* AsP in P2₁/m, two-dimensional (2D) nanosheet, N = 2 layers: HSE06+D3(BJ) electron affinity χ 4.08 eV
* (110) Sr₂RuH₆ surface in Fm-3m, 5.3-Å-thick slab: TPSS electron affinity χ 1.51 eV
* AlSe in P6₃mc, two-dimensional (2D) nanosheet, N = 4 layers: r²SCAN+D3(BJ) electron affinity χ 3.93 eV
* (11-20) Cd₂Zn₃S₂Te₃ surface in R3m, 8.4-Å-thick slab: HISS electron affinity χ 3.47 eV
* (010) InMnF₃ surface in Ama2, 13.5-Å-thick slab: HISS (remark: not the ground state) electron affinity χ 2.26 eV
* Hf₂Pt₂S₃Se₅, two-dimensional (2D) nanosheet: hybrid DFT (HSE06) (remark: doubtful) electron affinity χ 4.72 eV
* Cd3ZnS3Te in R3m, (11-20) surface, 8.3 Å film: hybrid DFT (HSE06) electron affinity χ 4.20 eV
* (11-20) Ga₂AlBAs₄ surface in R3m, 3.9-Å-thick slab: sX-LDA electron affinity χ 3.92 eV
* (001) scheelite-type PrAsO₄ surface, 5.7-Å-thick slab: DFT (r2SCAN) (remark: doubtful: the cell isn't fully relaxed) electron affinity χ 4.87 eV
* Cd5S2Se3 in C2, (100) surface, 18.9 Å film: DFT (LDA) electron affinity χ 5.28 eV
* (11-20) BaCeN₂ surface in P6₃/mmc, 3.6-Å-thick slab: DFT (r2SCAN) electron affinity χ 1.06 eV
* (11-20) CsIrS₂ surface in P6₃/mmc, 9.4-Å-thick slab: MS1 electron affinity χ 2.13 eV
* (0001) CsMo₃S₃ surface in P6₃/m, 8.8-Å-thick slab: SCAN+rVV10 electron affinity χ 4.03 eV
* (11-20) NaYSSe surface in R3m, 6.0-Å-thick slab: HISS electron affinity χ 2.45 eV
* Sr2CoCuP2 in P-6m2, (11-20) surface, 3.9 Å film: hybrid DFT (HSE06) electron affinity χ 2.15 eV
* (0001) Rb₂KAs surface in P6₃/mmc, 10.7-Å-thick slab: rMS-RPBEl electron affinity χ 1.34 eV
* SrCa2N2 in P-3m1, (11-20) surface, 11.8 Å film: DFT (PBEsol) electron affinity χ 2.03 eV
* (010) CsOsNO₃ surface in Pnma, 10.9-Å-thick slab: hybrid DFT (HSE06) electron affinity χ 3.56 eV
* (010) Cs₂SnZn₂Te₄ surface in C2/m, 6.7-Å-thick slab: DFT (r2SCAN) electron affinity χ 1.59 eV
* (100) PuOF surface in P4/nmm, 7.8-Å-thick slab: hybrid DFT (HSE06) (remark: doubtful) electron affinity χ 1.14 eV
* (110) ZrPbO₄ surface in I4₁/a, 7.4-Å-thick slab: DFT (r2SCAN) electron affinity χ 5.28 eV
* (100) AuAsO₃ surface in C2/m, 9.7-Å-thick slab: r²SCAN+rVV10 electron affinity χ 5.78 eV
* (100) HgS surface in Pmn2₁, 15.3-Å-thick slab: DFT (PBEsol) electron affinity χ 4.61 eV
* Ga₆Se₅S in Cm, two-dimensional (2D) nanosheet, N = 2 layers: DFT (LDA) (remark: doubtful) electron affinity χ 4.34 eV
* Na₃Sr₃Sb₂Bi, slab cut parallel to the (10-10) plane, thickness t ≈ 14 Å (ordered-cell indices): vdW-DF3-opt1 electron affinity χ 2.64 eV
* Ag2HgI4 in I-42m, (101) surface, 22.6 Å film: DFT (PBEsol) electron affinity χ 4.46 eV
* SnTeS₄ in P2/m, two-dimensional (2D) nanosheet, N = 2 layers: r²SCAN+D3(BJ)-ATM electron affinity χ 5.14 eV
* (001) K₂HgCl₄ surface in C2/m, 20.6-Å-thick slab: hybrid DFT (HSE06) electron affinity χ 2.76 eV
* CdZn3S4 in R3m, (11-20) surface, 5.8 Å film: HISS electron affinity χ 3.25 eV
* (100) AgHg₂AlSe₄ surface in I-42m, 15.0-Å-thick slab: hybrid DFT (HSE06) electron affinity χ 4.97 eV
* (010) Y₂ScAlO₆ surface in P2₁/c, 5.5-Å-thick slab: WC electron affinity χ 2.19 eV
* PtTeCl₂ in P-1, two-dimensional (2D) nanosheet, N = 2 layers: hybrid DFT (HSE06) electron affinity χ 5.42 eV